Simulation summary

Crystal & Symmetry & System & Theory & Remark & Result & experiment \\
\hline
Cs$_{3}$InBi$_{2}$ & Ibam, No. 72 & - & r2SCAN+rVV10 & - & density 5.33 g cm⁻³; cohesion energy 2.21 eV atom⁻¹ & - \\
Cs$_{3}$WO$_{3}$N & P2$_{1}$2$_{1}$2$_{1}$, No. 19 & - & r²SCAN & - & V/N 24.9 Å³ per atom & - \\
IrP$_{2}$ & P2$_{1}$/c, No. 14 & wavelength: 630, thickness: 600, diameter: 10, bias: 0.5, gap: HSE06, bands: semilocal & a photodiode's simulation (drift-diffusion, with HSE06's gap and AMSET on r2SCAN's bands) & for evenly absorbed light, since the calculation absorbs none & photodiode saturation current density 3593.3 A/cm² & - \\
MnFe$_{2}$TiO$_{6}$ & R-3, No. 148 & - & r2SCAN+U & - & shear modulus G 79 GPa; elastic modulus 207 GPa & - \\
KRu$_{4}$Sb$_{9}$Te$_{3}$ & R3, No. 146 & temperature: 300, grain: 50 & Boltzmann equation in PET-MAD, on a structure that the potential relaxed and DFT didn't & - & relative coherence contribution to the lattice thermal conductivity at 300 K (BTE, machine-learned potential) 2.66 %; relative contribution of four-phonon processes to the scattering of heat-carrying modes at 300 K, from the Boltzmann transport equation with a machine-learned potential 4.5 %; κ-weighted median phonon MFP (MLIP, BTE, 300 K) 91.2 nm; lattice thermal conductivity along the a axis at 300 K from the Boltzmann transport equation with a machine learning interatomic potential 6.92 W m-1 K-1; phononic thermal conductivity κ$_{ph}$ parallel to the crystallographic b axis at 300 K from the BTE with a machine learning potential (MLP) 6.92 W m-1 K-1; κ$_{L}$,c(300 K) from MLIP + phonon BTE 7.67 W m-1 K-1 & - \\
rutile-type CaBr$_{2}$ & - & - & HSE06 & - & computed smallest direct gap 5.69 eV; density 3.23 g cm⁻³; formation energy with respect to competing phases 17 meV atom⁻¹ & CaBr2 (orthorhombic, Pnnm): density 3.353 g/cm³ (298 K) \\
RaB$_{6}$ & Pm-3m, No. 221 & - & r²SCAN & - & shear modulus G 141 GPa; elastic modulus 320 GPa & - \\
Ta$_{2}$Mo$_{4}$C$_{3}$N$_{3}$ & P-62m, No. 189 & - & r²SCAN & - & computed E$_{g}$ 0.00 eV & - \\